Crystal; Space group; Case; Method; Remark; γ (relative to bulk and molecular H2) [J/m2]
hexagonal-diamond Ge; -; (0001) slab, 6.7 Å film, hydrogen-capped; rSCAN; doubtful: it includes the strain energy of another functional's geometry; 0.251
zincblende SiGe; F-43m; (110) slab, 5.9 Å film, hydrogen-capped; GGA-PBE; -; 0.225